DFT results

bare W(110), tricarbonyl(trimethylenemethane)ruthenium adsorbed on a full inhibitor layer of butylphosphonic acid (bound by BuPO3H2 → PC4H10O3* + ½ H2; 5.4 per nm²), less one molecule per cell,, 1.48 nm² cell, gas at 10 Pa by transition-state theory on r2SCAN+rVV10 (remark: not checked against measurements; the reference layer relaxed to a lower form; with estimated vibrations) => log10(equilibrium coverage) of the molecularly adsorbed species at 250 °C, as a fraction of sites and with reactions neglected -9.9
OH-terminated amorphous Al2O3 (7.2 OH nm⁻²), MoO2Cl2 adsorbed on a full inhibitor layer of butylamine (bound by BuNH2 + OH* → C4H10N* + H2O; 3.6 per nm²), less one molecule per cell,, at a gas pressure of 10 Pa, in a 1.11 nm² simulation cell by transition-state theory on ωB97M-V//r2SCAN+rVV10 (remark: not checked against measurements; one patch of a glass that a learned potential made; the slab has a lower form; with estimated vibrations) => log10(equilibrium coverage) of the molecularly adsorbed species at 400 °C, as a fraction of sites and with reactions neglected -4.0
pristine Cu(111), acetylacetone (enol) adsorbed, at a gas pressure of 10 Pa, in a 0.88 nm² simulation cell by transition-state theory on optB88-vdW//r2SCAN+rVV10 (remark: not checked against measurements) => log10(equilibrium coverage) of the molecularly adsorbed species at 250 °C, as a fraction of sites and with reactions neglected -6.3
clean RuO2 (110) facet, H2 adsorbed, at a gas pressure of 10 Pa, in a 1.18 nm² simulation cell by transition-state theory on rev-vdW-DF2//r2SCAN+rVV10 (remark: this method missed its lab check on desorption; its electronic state is in doubt; r2SCAN+rVV10's magnetism here may be an artefact) => log10(equilibrium coverage) of the molecularly adsorbed species at 250 °C, as a fraction of sites and with reactions neglected -6.1
pristine Ru(0001), bis(cyclopentadienyl)ruthenium adsorbed on a full inhibitor layer of aniline (bound by aniline → C6H6N* + ½ H2; 1.9 per nm²), less one molecule per cell,, at a gas pressure of 10 Pa, in a 1.57 nm² simulation cell by transition-state theory on r2SCAN+rVV10 (remark: not checked against measurements; with estimated vibrations) => log10(equilibrium coverage) of the molecularly adsorbed species at 250 °C, as a fraction of sites and with reactions neglected 0.0
clean TiN (100) facet, bis(cyclopentadienyl)dihydridomolybdenum adsorbed on a full inhibitor layer of acetylacetone (enol) (bound by Hacac → C5H7O2* + ½ H2; 3.4 per nm²), less one molecule per cell,, at a gas pressure of 10 Pa, in a 1.78 nm² simulation cell by transition-state theory on optB88-vdW//r2SCAN+rVV10 (remark: not checked against measurements; with estimated vibrations) => log10(equilibrium coverage) of the molecularly adsorbed species at 250 °C, as a fraction of sites and with reactions neglected -7.7
methylated a-SiO2 (SiOCH model) with 2.8 Si-CH3 and 1.4 OH per nm², diethyl sulfide adsorbed, at a gas pressure of 10 Pa, in a 1.45 nm² simulation cell by transition-state theory on optB88-vdW//r2SCAN+rVV10 (remark: not checked against measurements; one patch of a glass that a learned potential made; the slab may have a lower form) => log10(equilibrium coverage) of the molecularly adsorbed species at 250 °C, as a fraction of sites and with reactions neglected -4.1
pristine Mo(110), bis(ethylbenzene)molybdenum adsorbed on a full inhibitor layer of aniline (bound by aniline → C6H6N* + ½ H2; 2.6 per nm²), less one molecule per cell,, at a gas pressure of 10 Pa, in a 1.54 nm² simulation cell by transition-state theory on rev-vdW-DF2//r2SCAN+rVV10 (remark: not checked against measurements; a structure isn't fully relaxed; with estimated vibrations) => log10(equilibrium coverage) of the molecularly adsorbed species at 250 °C, as a fraction of sites and with reactions neglected -1.1
amorphous Si3N4 with surface densities of 4.3 NH2 and 4.3 NH per nm², bis(acetylacetonato)dioxomolybdenum adsorbed, at a gas pressure of 10 Pa, in a 2.33 nm² simulation cell by transition-state theory on optB88-vdW//r2SCAN+rVV10 (remark: not checked against measurements; one patch of a glass that a learned potential made; the slab has a lower form) => log10(equilibrium coverage) of the molecularly adsorbed species at 250 °C, as a fraction of sites and with reactions neglected -3.3
pristine Co(0001), MoCl5 adsorbed on a full inhibitor layer of (dimethylamino)trimethylsilane (bound by SiMe3(NMe2) → SiC5H14N* + ½ H2; 2.0 per nm²), at a gas pressure of 10 Pa, in a 1.47 nm² simulation cell by transition-state theory on rev-vdW-DF2//r2SCAN+rVV10 (remark: not checked against measurements; the inhibitors move aside, over an unknown barrier; with estimated vibrations) => log10(equilibrium coverage) of the molecularly adsorbed species at 400 °C, as a fraction of sites and with reactions neglected 0.0
OH-terminated amorphous HfO2 (6.7 OH nm⁻²), tricarbonyl(trimethylenemethane)ruthenium adsorbed on a full inhibitor layer of aniline (bound by aniline + OH* → C6H6N* + H2O; 4.2 per nm²), less one molecule per cell,, at a gas pressure of 10 Pa, in a 1.19 nm² simulation cell by transition-state theory on optB88-vdW//r2SCAN+rVV10 (remark: not checked against measurements; one patch of a glass that a learned potential made; with estimated vibrations) => log10(equilibrium coverage) of the molecularly adsorbed species at 250 °C, as a fraction of sites and with reactions neglected -7.7
wurtzite CoO(0001) with 5.7 bridging OH per nm² (a model of native cobalt oxide), MoF6 adsorbed, at a gas pressure of 10 Pa, in a 1.40 nm² simulation cell by transition-state theory on optB88-vdW//r2SCAN+rVV10 (remark: not checked against measurements; includes a rearrangement of the surface; this method nearly closes the oxide's gap) => log10(equilibrium coverage) of the molecularly adsorbed species at 250 °C, as a fraction of sites and with reactions neglected 0.0